Calculated properties

Task: estimate the DFT-r2SCAN result for HfCuGa [P63/mmc, no. 194].
Answer: first-step sulfur uptake by weight of starting material 8.6 %